Computed values

formula, space group, functional, result
α-Sn₂Pd, -, r2SCAN, average QTAIM atomic volume of Pd 19.8 Å3; average QTAIM atomic volume of Sn 22.9 Å3
Y5CoZn4, P4/mmm, r2SCAN, Drude plasma energy ħΩ_p 3.23 eV; rms band velocity at the Fermi level 3.47 ×10⁵ m/s; ρ_0λ product 17.4 ×10⁻¹⁶ Ω m²; lowest plasma frequency ω_p 2.06 eV; largest principal value of ω_p 3.68 eV; product of bulk resistivity and mean free path (ρ_0λ) along the optimal axis 13.9 ×10⁻¹⁶ Ω m²
AuPdLa₂, "Pmc2₁, No. 26", r2SCAN, "optical dielectric constant (real part, 633 nm) -2.0; imaginary permittivity ε″ at 633 nm 15"
Ni₉Co₂Cr, "P4/mmm, No. 123", r2SCAN, average QTAIM atomic volume of Cr 9.7 Å3; average QTAIM atomic volume of Co 10.4 Å3; average QTAIM atomic volume of Ni 11.0 Å3
CaMgCo2F8, Cmmm, r2SCAN+U, electric field gradient (EFG) V_zz at calcium nuclei 3.40 ×10²¹ V/m²; asymmetry parameter of the electric field gradient at Ca 0.18; magnitude of e²qQ/h at the Ca site 3.35 MHz; Ca NQR frequency ν_NQR (highest line) 0.716 MHz; electric field gradient (EFG) V_zz at magnesium nuclei 0.50 ×10²¹ V/m²; asymmetry parameter of the electric field gradient at Mg 0.60
WLa₂O₆, "Pbca, No. 61", r2SCAN shifted to the HSE06 gap, refractive index n_a at 589 nm 2.16; RI at 589 nm (along b) 2.17; refractive index n_c at 589 nm 2.16
Sn₄Cu₃RhSr₂, "P4̄m2, No. 115", r2SCAN, mean net atomic charge of Sr from Bader analysis 1.40 e; mean net atomic charge of Rh from Bader analysis -0.89 e; mean net atomic charge of Cu from Bader analysis -0.40 e; mean net atomic charge of Sn from Bader analysis -0.18 e
AlNi₆W, "P4/mmm, No. 123", r2SCAN, interband part of Im ε(ω) at a photon energy of 0.5 eV 34; interband part of Im ε(ω) at a photon energy of 0.75 eV 49; interband part of Im ε(ω) at a photon energy of 1 eV 51; interband part of Im ε(ω) at a photon energy of 1.25 eV 44; interband part of Im ε(ω) at a photon energy of 1.5 eV 50; interband part of Im ε(ω) at a photon energy of 2 eV 34